Simulation summary

HISS predicts that C on O's site in HfZrO4 (Pc) (on the O site with 1 Hf + 2 Zr neighbours at a mean 2.11 Å, net spin 1 μB at charge +1 and 0 μB at charge 0, in a metastable form at charge +1) (remark: one charge is never the lowest (negative U); such values missed their lab check) has an energy released on relaxing charge state +1 from the equilibrium geometry of charge state 0 to its own of 1.19 eV, a Huang–Rhys S of the final charge state +1 after a vertical transition at the geometry of charge state 0 of 30, an effective phonon energy ħΩ in charge state +1, along the +1/0 configuration coordinate of 35 meV, an energy released on relaxing charge state 0 from the equilibrium geometry of charge state +1 to its own of 1.12 eV, a Huang–Rhys S of the final charge state 0 after a vertical transition at the geometry of charge state +1 of 29 and an effective phonon energy ħΩ in charge state 0, along the +1/0 configuration coordinate of 33 meV.

hybrid DFT (HSE06) predicts that a Ba–F defect pair (Ba(Hf)–F(O)) in monoclinic hafnium(IV) oxide (P21/c) (3-fold Hf-coordinated O site, mean distance 2.08 Å, total magnetic moment 1 μB for q = 0 and 0 μB for q = -1) (remark: one charge is never the lowest (negative U); such values missed their lab check) has an energy released on relaxing charge state 0 from the equilibrium geometry of charge state -1 to its own of 1.20 eV, a Huang–Rhys S of the final charge state 0 after a vertical transition at the geometry of charge state -1 of 49, an effective phonon energy ħΩ in charge state 0, along the 0/-1 configuration coordinate of 20 meV, an energy released on relaxing charge state -1 from the equilibrium geometry of charge state 0 to its own of 1.63 eV, a Huang–Rhys S of the final charge state -1 after a vertical transition at the geometry of charge state 0 of 65 and an effective phonon energy ħΩ in charge state -1, along the 0/-1 configuration coordinate of 22 meV.

hybrid DFT (HSE06) gives a F–Hf defect pair (F(O)–Hf(Si)) in alpha-quartz silicon(IV) oxide (overall spin moment 0 μB when the defect charge is +1, 1 μB when it is 0, metastable arrangement when it is 0) (remark: it has rearranged away from the named sites; one charge is never the lowest (negative U); such values missed their lab check) an energy released on relaxing charge state +1 from the equilibrium geometry of charge state 0 to its own of 1.95 eV.

hybrid DFT (HSE06) gives Mn on Ga's site next to interstitial H in wurtzite GaN (P63mc) (net spin 4 μB at charge +1 and 5 μB at charge 0) (remark: such values missed their lab check) an energy released on relaxing charge state +1 from the equilibrium geometry of charge state 0 to its own of 0.69 eV, a Huang–Rhys S of the final charge state +1 after a vertical transition at the geometry of charge state 0 of 15, an effective phonon energy ħΩ in charge state +1, along the +1/0 configuration coordinate of 41 meV, an energy released on relaxing charge state 0 from the equilibrium geometry of charge state +1 to its own of 0.76 eV, a Huang–Rhys S of the final charge state 0 after a vertical transition at the geometry of charge state +1 of 17 and an effective phonon energy ħΩ in charge state 0, along the +1/0 configuration coordinate of 41 meV.

DD-r2SCAN predicts that a vacancy of Al in theta-Al2O3 (C2/m) (on the Al site with 4 O neighbours at a mean 1.77 Å, net spin 3 μB at charge 0 and 2 μB at charge -1) (remark: the spin is unsure; such values missed their lab check) has an energy released on relaxing charge state 0 from the equilibrium geometry of charge state -1 to its own of 1.46 eV, a Huang–Rhys S of the final charge state 0 after a vertical transition at the geometry of charge state -1 of 23, an effective phonon energy ħΩ in charge state 0, along the 0/-1 configuration coordinate of 57 meV, an energy released on relaxing charge state -1 from the equilibrium geometry of charge state 0 to its own of 1.81 eV, a Huang–Rhys S of the final charge state -1 after a vertical transition at the geometry of charge state 0 of 27 and an effective phonon energy ħΩ in charge state -1, along the 0/-1 configuration coordinate of 61 meV.

DFT (r2SCAN) gives B substituting for Mg in rocksalt magnesium monoxide (M_tot = 1 μ_B at q = 0, M_tot = 0 μ_B at q = -1) (remark: such values missed their lab check) an energy released on relaxing charge state 0 from the equilibrium geometry of charge state -1 to its own of 2.66 eV.

DFT (r2SCAN) gives a B–vacancy defect pair (B(C)–V(Si)) in 4H-carborundum (at the h site of Si and the k site of C, spin moment 0 μB in charge state +3 and 1 μB in charge state +2) (remark: it has rearranged away from the named sites; the spin is unsure; may be a broken-symmetry spin state; one charge is never the lowest (negative U); such values missed their lab check) an energy released on relaxing charge state +3 from the equilibrium geometry of charge state +2 to its own of 0.30 eV, a Huang–Rhys S of the final charge state +3 after a vertical transition at the geometry of charge state +2 of 4.7, an effective phonon energy ħΩ in charge state +3, along the +3/+2 configuration coordinate of 54 meV, an energy released on relaxing charge state +2 from the equilibrium geometry of charge state +3 to its own of 0.29 eV, a Huang–Rhys S of the final charge state +2 after a vertical transition at the geometry of charge state +3 of 4.6 and an effective phonon energy ħΩ in charge state +2, along the +3/+2 configuration coordinate of 52 meV.

DD-r2SCAN predicts that Mg on Zr's site in monoclinic ZrO2 (P21/c) (net spin 1 μB at charge +1 and 0 μB at charge 0) (remark: the same atoms are lower as another defect; from an extrapolated curve; such values missed their lab check) has an energy released on relaxing charge state +1 from the equilibrium geometry of charge state 0 to its own of 1.23 eV and a Huang–Rhys S of the final charge state +1 after a vertical transition at the geometry of charge state 0 of 28.

HISS predicts that Pd substituting for Ga in monoclinic gallium sesquioxide (6-fold O-coordinated Ga site, mean distance 2.00 Å, total magnetic moment 0 μB for q = +1 and 1 μB for q = 0) (remark: such values missed their lab check) has an energy released on relaxing charge state +1 from the equilibrium geometry of charge state 0 to its own of 1.34 eV, a Huang–Rhys S of the final charge state +1 after a vertical transition at the geometry of charge state 0 of 24, an effective phonon energy ħΩ in charge state +1, along the +1/0 configuration coordinate of 52 meV, an energy released on relaxing charge state 0 from the equilibrium geometry of charge state +1 to its own of 1.37 eV, a Huang–Rhys S of the final charge state 0 after a vertical transition at the geometry of charge state +1 of 28 and an effective phonon energy ħΩ in charge state 0, along the +1/0 configuration coordinate of 44 meV.

DFT (r2SCAN) predicts that Pd substituting for Al in wurtzite aluminium nitride (M_tot = 2 μ_B at q = +1, M_tot = 3 μ_B at q = 0) (remark: such values missed their lab check) has an energy released on relaxing charge state +1 from the equilibrium geometry of charge state 0 to its own of 0.55 eV, a Huang–Rhys S of the final charge state +1 after a vertical transition at the geometry of charge state 0 of 13, an effective phonon energy ħΩ in charge state +1, along the +1/0 configuration coordinate of 30 meV, an energy released on relaxing charge state 0 from the equilibrium geometry of charge state +1 to its own of 0.63 eV, a Huang–Rhys S of the final charge state 0 after a vertical transition at the geometry of charge state +1 of 15 and an effective phonon energy ħΩ in charge state 0, along the +1/0 configuration coordinate of 33 meV.

DD-r2SCAN gives a S–H defect pair (S(As)–H(i)) in zincblende gallium monoarsenide (F-43m) (overall spin moment 0 μB when the defect charge is +2, 1 μB when it is +1, metastable arrangement when it is +1) (remark: one charge is never the lowest (negative U); the pair isn't bound at some charges; such values missed their lab check) an energy released on relaxing charge state +2 from the equilibrium geometry of charge state +1 to its own of 0.40 eV, a Huang–Rhys S of the final charge state +2 after a vertical transition at the geometry of charge state +1 of 19, an effective phonon energy ħΩ in charge state +2, along the +2/+1 configuration coordinate of 21 meV, an energy released on relaxing charge state +1 from the equilibrium geometry of charge state +2 to its own of 0.34 eV, a Huang–Rhys S of the final charge state +1 after a vertical transition at the geometry of charge state +2 of 18 and an effective phonon energy ħΩ in charge state +1, along the +2/+1 configuration coordinate of 18 meV.

hybrid DFT (HSE06) predicts that N on O's site next to a vacancy of In in bixbyite In2O3 (Ia-3) (on the In site with 6 O neighbours at a mean 2.19 Å, net spin 1 μB at charge +3 and 0 μB at charge +2) (remark: it has rearranged away from the named sites; one charge is never the lowest (negative U); the same atoms are lower as another defect; from an extrapolated curve; such values missed their lab check) has an energy released on relaxing charge state +3 from the equilibrium geometry of charge state +2 to its own of 0.91 eV and a Huang–Rhys S of the final charge state +3 after a vertical transition at the geometry of charge state +2 of 29.

r2SCAN with HSE06 band edges predicts that Au on Si's site in diamond cubic Si (Fd-3m) (remark: unreliable, as a larger cell changes the relaxation energy greatly) has a structural relaxation energy after a defect of charge +1 captures an electron of 0.13 eV.

hybrid DFT (HSE06) gives a Hf–W defect pair (Hf(In)–W(In)) in indium gallium zinc oxide (InGaZnO4) (P2/m) (ordered cations, on the In site with 6 O neighbours (mean 2.19 Å) and the In site with 6 O neighbours (mean 2.19 Å), spin 1 μB at q = +3 and 2 μB at q = +2, metastable configuration at q = +2) (remark: the pair isn't bound at some charges; such values missed their lab check) an energy released on relaxing charge state +3 from the equilibrium geometry of charge state +2 to its own of 0.97 eV, a Huang–Rhys S of the final charge state +3 after a vertical transition at the geometry of charge state +2 of 39, an effective phonon energy ħΩ in charge state +3, along the +3/+2 configuration coordinate of 20 meV, an effective phonon energy ħΩ in charge state +2, along the +3/+2 configuration coordinate of 23 meV and a 0 K emission peak width (FWHM) for capture of a VBM hole by the +2 charge state of 0.40 eV.

HISS gives Tc on Si's site in β-Si3N4 (P63/m) (net spin 0 μB at charge -1 and 1 μB at charge -2) (remark: such values missed their lab check) an energy released on relaxing charge state -1 from the equilibrium geometry of charge state -2 to its own of 0.96 eV, a Huang–Rhys S of the final charge state -1 after a vertical transition at the geometry of charge state -2 of 22, an effective phonon energy ħΩ in charge state -1, along the -1/-2 configuration coordinate of 37 meV, an energy released on relaxing charge state -2 from the equilibrium geometry of charge state -1 to its own of 0.82 eV, a Huang–Rhys S of the final charge state -2 after a vertical transition at the geometry of charge state -1 of 19 and an effective phonon energy ħΩ in charge state -2, along the -1/-2 configuration coordinate of 35 meV.

HISS gives Pt substituting for Ga in zincblende gallium monophosphide (F-43m) (M_tot = 0 μ_B at q = -1, M_tot = 1 μ_B at q = -2) (remark: the spin is unsure; a lower electronic state was found; such values missed their lab check) an energy released on relaxing charge state -1 from the equilibrium geometry of charge state -2 to its own of 0.35 eV, a Huang–Rhys S of the final charge state -1 after a vertical transition at the geometry of charge state -2 of 23, an effective phonon energy ħΩ in charge state -1, along the -1/-2 configuration coordinate of 14 meV, an energy released on relaxing charge state -2 from the equilibrium geometry of charge state -1 to its own of 0.24 eV, a Huang–Rhys S of the final charge state -2 after a vertical transition at the geometry of charge state -1 of 19 and an effective phonon energy ħΩ in charge state -2, along the -1/-2 configuration coordinate of 12 meV.